Simulation summary

polar orthorhombic hafnium dioxide (space group Pca2_1), Ti substituting for Hf, lowest-energy structure taken separately for each charge
functional: DFT-r2SCAN
remark: not checked against measurements
Ω_rel at q = 0: -3.9 Å3
formation energy sensitivity to equibiaxial tensile strain in the (001) plane for the defect with charge 0, ∂E_form/∂ε: 76 meV/%
formation energy change per unit tensile strain under [100] uniaxial stress, defect charge 0: 10 meV/%

diamond cubic Si (space group Fd-3m), interstitial Cl, in its lowest form at each charge
functional: DD-r2SCAN
Ω_rel at q = 0: 18.7 Å3
min. slope of formation energy vs. (001) biaxial tensile strain across orientational variants of the defect, charge 0: -151 meV/%
maximum dE_f/dε over defect orientations for biaxial tensile strain in the (001) plane, charge state 0: -142 meV/%
strain derivative of the defect formation energy for uniaxial stress along [110] (tensile strain positive), charge state 0, minimum over defect orientations: -132 meV/%
rate of change of the formation energy with uniaxial-stress tensile strain along [110], q = 0, highest value over orientations: -4 meV/%

purple gold (AuAl2) (space group Fm-3m), Au monovacancy
functional: DFT-r2SCAN
relaxation volume in a 96-site supercell: -9.7 Å3

bixbyite indium sesquioxide (space group Ia-3), complex formed by N substituting for O and an O monovacancy, lowest-energy structure taken separately for each charge
functional: DFT-HSE06
remark: not checked against measurements
relaxation volume in charge state +1 with the Fermi level at the valence band maximum: 4.3 Å3
V_rel (q = +1, E_F = CBM): 10.2 Å3
lowest (most negative or least positive) strain derivative of the formation energy among defect orientations, (001) biaxial tension, charge state +1, Fermi level at the valence band maximum: -71 meV/%
upper bound over defect orientations of the formation energy change per unit tensile biaxial strain in the (001) plane, charge +1, Fermi level at VBM: -23 meV/%
strain derivative of the defect formation energy for uniaxial stress along [110] (tensile strain positive), charge state +1, E_F at the VBM, minimum over defect orientations: -41 meV/%
upper limit over orientations of the formation energy vs. tensile strain slope, uniaxial stress along [110], charge +1, Fermi energy at the valence band edge: 3 meV/%